Computed values

Crystal; Symmetry; Case; Functional; Remark; Result
surface decomposition of SiClCH3* to SiCH3* + Cl* on the Si termination of NiSi2(111); -; -; optB88-vdW//rev-vdW-DF2; the same calculation in rev-vdW-DF2 missed its lab check; activation energy from the adsorbed reactant 0.23 eV
gas-phase reaction Al(Me-amd)Cl2 → Al(CH3)Cl2 + CH3NCNCH3; -; Me-amd: N,N'-dimethylacetamidinate; ωB97M-V//PBE0-D3(BJ) in PySCF; "this method missed its lab check on main-group barriers; the saddle lies below the separated products; a bond opens before this saddle, over an unknown barrier"; Eyring activation enthalpy at 298 K (single step) 257.2 kJ mol⁻¹
H interstitial in a stack of monoclinic HfO2(010) between two TiN(001) electrodes with 7.5 more O per nm²; -; in m-HfO2, 6.6 Å from the electrode surface plane at interface 1, areal density 9.4×10¹³ cm⁻²; r2SCAN meta-GGA; "one site in one model; only one void was searched; not checked against measurements"; defect formation energy, EF set by the metal electrode, μ from the total energy of the H2 molecule 0.81 eV
C–C bond scission (C2* → 2 C*) on the Ni–Si-terminated (111) surface of NiSi; -; -; optB88-vdW//rev-vdW-DF2; "not checked against measurements; the surface itself rearranges"; ΔEr (each adsorbed species calculated separately) 0.35 eV
amorphous Si3N4 with 4.3 NH2 and 4.3 NH per nm²; -; "reaction [C4H11O3Si]* + Ru(tmm)(CO)3 → [C4H11O3Si]Ru(tmm)(CO)2* + CO (Ru(tmm)(CO)3 = tricarbonyl(trimethylenemethane)ruthenium) at a full inhibitor layer of butyltrihydroxysilane (bound by Si(nBu)(OH)3 + NH2* → SiC4H11O3* + NH3; 3.4 per nm²), 1.16 nm² cell, gas at 10 Pa"; transition-state theory on rev-vdW-DF2//r²SCAN+rVV10; "not checked against measurements; its edge-sharing tetrahedra may be unusually reactive; one patch of a glass that a learned potential made; the slab has a lower form; with estimated vibrations"; "log10 of the net rate per site in s⁻¹ at 150 °C, ignoring competing reactions -21.0; log10 of the net rate per site in s⁻¹ at 250 °C, ignoring competing reactions -17.0; log10 of the net rate per site in s⁻¹ at 350 °C, ignoring competing reactions -14.3"
amorphous InGaZnO4 of low density (5.24 g/cm³); -; Ga atom (bonded to 4 O at 1.80 to 1.94 Å), defect-free, quenched sample 1; r²SCAN with semicore states; "such values missed their lab check; a learned potential made the glass"; C_Q(⁷¹Ga) 20.3 MHz
disordered RuO2 layer on Ru(0001), with 3.8 OH per nm² (a model of ruthenium's native oxide); -; RuO4 adsorbed, 1.57 nm² supercell; transition-state theory on rev-vdW-DF2//r²SCAN+rVV10; "not checked against measurements; a structure isn't fully relaxed; includes a rearrangement of the surface; its electronic state is in doubt; one patch of a glass that a learned potential made"; "Arrhenius activation energy of molecular desorption at 250 °C 1.61 eV; log10 of the molecular desorption rate constant in s⁻¹ at 150 °C -1.2; log10 of the molecular desorption rate constant in s⁻¹ at 250 °C 2.5; log10 of the molecular desorption rate constant in s⁻¹ at 350 °C 5.0; log10 of the molecular desorption rate constant in s⁻¹ at 450 °C 6.7"
Si (silicon); -; defect pair of substitutional N and an O interstitial, charge -1, atom: Si with 1 O at 1.62 Å, 1 N at 1.78 Å and 2 Si at 2.34 to 2.43 Å, 1.6 Å from the defect; r²SCAN ΔSCF; "such values missed their lab check; one k-point can split like atoms by about 0.3 eV; the frozen core may make Si's shifts 10 to 20% too large"; "Si 2p binding energy shift with respect to the pristine bulk 1.19 eV; Si 2p initial-state CLS vs. defect-free bulk 0.72 eV; final-state contribution to the Si 2p core-level shift relative to the perfect crystal 0.47 eV"
NbCp(CO)4 adsorbed on Si-terminated NbSi2(10-12); -; -; rev-vdW-DF2; some starts fell apart, so it may be short-lived; "closest Nb(ads)–Si(surf) contact 2.79 angstrom; d_min(Nb_ads-Nb_surf) 3.35 angstrom; closest C(ads)–Si(surf) contact 1.92 angstrom; closest C(ads)–Nb(surf) contact 2.07 angstrom; closest O(ads)–Nb(surf) contact 2.25 angstrom; max. Nb-C bond length (adsorbate) 2.67 angstrom"
adsorbed Pt2 cluster on otherwise adsorbate-free wurtzite ZnO(10-10); -; most favorable adsorption geometry found, cluster unreacted with the surface; rev-vdW-DF2; "the same calculation in r2SCAN+rVV10 missed its lab check; the program warned about an electronic state"; Eb = (E_slab + n E_atom − E_cluster/slab)/n 3.54 eV
amorphous InGaZnO_x (In/Ga/Zn molar ratio 2/1/2); -; O atom (bonded to 4 In at 2.11 to 2.46 Å), no defects, quench #2; r²SCAN with semicore states; "such values missed their lab check; a learned potential made the glass"; C_Q(¹⁷O) -2.45 MHz
B4Os3Sc; Cmcm; r²SCAN meta-GGA geometry, axes labelled b, c, a from longest to shortest; r²SCAN + Boltzmann transport with a constant mean free path; "this method missed its lab check; the mean Hall coefficient's sign depends on the scattering that is assumed; so anisotropic that a polycrystal's value can lie far from the mean"; "ordinary RH (B ∥ a, B → 0, 295 K) 11.2 ×10⁻¹⁰ m³/C; weak-field ordinary Hall coefficient at 295 K with the magnetic field along the b axis 0.112 ×10⁻¹⁰ m³/C; ordinary Hall resistivity per unit field ρH/B at 295 K for weak B along c (negative for electron-like conduction) 0.900 ×10⁻¹⁰ m³/C; ordinary RH at 295 K (low-field limit, directional average, negative if electron-like) 4.06 ×10⁻¹⁰ m³/C"
gas-phase reaction MoCp(CO)2(NO) → MoCp(CO)(NO) + CO; -; -; RPBE//PBE0-D3(BJ); "the same calculation in ωB97M-V missed its lab check; a ground state's spin is unsure"; ΔH_298K of reaction 203.6 kJ mol⁻¹
beta-Ga2O3; C2/m; Ca on Ga's site, on the 4i site with 6 O neighbours at a mean 2.00 Å, with the pure elements as reservoirs; rev-vdW-DF2 with HSE06 band edges; not checked against measurements; "ΔHf (EF = E_VBM + Eg/2) -0.44 eV; favored charge state for the Fermi level at the gap center -1 e"
Ge(110) with H termination away from the reaction site; -; reaction SiH3Cl(g) → SiH2Cl* + H* (dissociative adsorption) at two bonded surface atoms (bare Ge and bare Ge), 1.36 nm² surface cell; transition-state theory on RPBE//r²SCAN+rVV10; r2SCAN+rVV10 missed its lab check on barriers; "log₁₀ of the rate of crossing the barrier from the gas, per free site, in s⁻¹, at p = 1 Torr and T = 300 °C -7.3; log₁₀ of the rate of crossing the barrier from the gas, per free site, in s⁻¹, at p = 1 Torr and T = 400 °C -6.0; log₁₀ of the rate of crossing the barrier from the gas, per free site, in s⁻¹, at p = 1 Torr and T = 500 °C -5.0"
free-standing (111) slab of nonpolar orthorhombic (Pbcn) Hf0.5Zr0.5O2 with 5 cation layers; -; indexed using lattice parameters 4.9, 5.7 and 5.2 Å, alternating planes of hafnium and zirconium, uptake of 4 H2O per 48 Å² cell on each face; r²SCAN+rVV10; "not checked against measurements; some molecules are loosely bound and turn easily; sensitive to the arrangement of H"; "average metal–oxygen bond distance for O bonded to 2 cations on the side with the lower vacuum level 1.99 angstrom; average Bader charge QB of oxygen with 2 neighbouring cations at the face where the vacuum level is lower -1.28 e; average metal–oxygen bond distance for O bonded to 3 cations on the side with the lower vacuum level 2.10 angstrom; average Bader charge QB of oxygen with 3 neighbouring cations at the face where the vacuum level is lower -1.34 e; mean d(cation–OH) for OH bonded to 1 cation on the face with lower E_vac 2.07 angstrom; average Bader charge q(OH) at sites with 1 nearest-neighbour cation on the face of lower vacuum level -0.69 e"